Calculated properties

With PBEsol, we obtain for W(110) with a top layer of composition W0.75Co0.25 (remark: the added element's arrangement is assumed) an electron work function of 4.74 eV.